Computed values

With PBEsol+DMFT at 600 K, we obtain for perovskite RbMnF3 in Pm-3m a magnetic ions' share of the states at the poorer edge of that gap of 0.00 %.
Calculations on monoclinic FeV₂O₆ in C2/c, #15 with PBEsol+DMFT at 600 K yield a magnetic ions' share of the states at the poorer edge of that gap of 7 %.
With PBEsol+DMFT at 600 K, we obtain for K2NiF4-type Ba₂RuO₄ a magnetic ions' share of the states at the poorer edge of that gap of 0.00 %.
With PBEsol+DMFT at 600 K, we obtain for orthorhombic Ba₃FeO₅ in Pnma, #62 a magnetic ions' share of the states at the poorer edge of that gap of 41 %.
With r2SCAN+DMFT at 600 K, we obtain for Y2Ru2O7 in Fd-3m a magnetic ions' share of the states at the poorer edge of that gap of 0.00 %.
With r2SCAN+DMFT at 600 K, we obtain for MgNi4O8 in R-3m (double counting: following, bands: r2scan, kelvin: 600) a magnetic ions' share of the states at the poorer edge of that gap of 0.00 %.
With PBEsol+DMFT at 600 K, we obtain for monoclinic strontium manganese pyrophosphate (SrMnP₂O₇) in P2₁/c, #14 a magnetic ions' share of the states at the poorer edge of that gap of 18 %.
Calculations on monoclinic Ba₃Fe₂Ga₂Al₂O₁₂ in P2₁, #4 with PBEsol+DMFT at 600 K yield a magnetic ions' share of the states at the poorer edge of that gap of 45 %.